Simulation summary

RbGaS2 (C2/c, no. 15) was studied in r²SCAN+rVV10, where its first-order pressure coefficient of the electronic gap equals 119 meV/GPa, its calculated ∂Eg/∂(ln V) equals -4.11 eV, its calculated volume deformation potential of the minimum direct band gap equals -4.11 eV and its hydrostatic bulk modulus equals 34.6 GPa.

Within r²SCAN+rVV10, SrBi2O4 (C2/m, no. 12) is found to have a first-order pressure coefficient of the electronic gap of -59.9 meV/GPa, a calculated ∂Eg/∂(ln V) of 1.56 eV, a calculated volume deformation potential of the minimum direct band gap of 1.41 eV and a hydrostatic bulk modulus of 26.0 GPa.

Within r²SCAN+U, NiIn(BO3)2 (P-1, no. 2) is found to have a first-order pressure coefficient of the electronic gap of 23.7 meV/GPa, a calculated ∂Eg/∂(ln V) of -3.71 eV, a calculated volume deformation potential of the minimum direct band gap of -2.96 eV, a relative change in magnetic moment per unit volumetric strain, (dM/M)/(dV/V) of 2.27 and a hydrostatic bulk modulus of 157 GPa.

Ag2GeTe2S (Cmc21, no. 36) was studied in r²SCAN+rVV10, where its first-order pressure coefficient of the electronic gap equals 42.9 meV/GPa, its calculated ∂Eg/∂(ln V) equals -2.08 eV, its calculated volume deformation potential of the minimum direct band gap equals -2.40 eV and its hydrostatic bulk modulus equals 48.7 GPa.

Ag2WSe4 (I-42m) was studied in r²SCAN+rVV10, where its first-order pressure coefficient of the electronic gap equals 17.7 meV/GPa, its calculated ∂Eg/∂(ln V) equals -0.38 eV, its calculated volume deformation potential of the minimum direct band gap equals -0.39 eV and its hydrostatic bulk modulus equals 21.5 GPa.

Within r²SCAN, SrGa2Ge2O8 (P21/c, no. 14) is found to have a first-order pressure coefficient of the electronic gap of 20.2 meV/GPa, a calculated ∂Eg/∂(ln V) of -1.40 eV, a calculated volume deformation potential of the minimum direct band gap of -1.40 eV and a hydrostatic bulk modulus of 69.1 GPa.

Within r²SCAN+rVV10, Ag2ZnGeTe4 (I-4, no. 82) is found to have a first-order pressure coefficient of the electronic gap of 47.6 meV/GPa, a calculated ∂Eg/∂(ln V) of -2.33 eV, a calculated volume deformation potential of the minimum direct band gap of -2.33 eV and a hydrostatic bulk modulus of 48.9 GPa.

Ag2PdF5 (C2/c, no. 15) was studied in r²SCAN, where its first-order pressure coefficient of the electronic gap equals -25.6 meV/GPa, its calculated ∂Eg/∂(ln V) equals 1.41 eV, its calculated volume deformation potential of the minimum direct band gap equals 1.77 eV, its relative change in magnetic moment per unit volumetric strain, (dM/M)/(dV/V) equals 1.11 and its hydrostatic bulk modulus equals 55.1 GPa.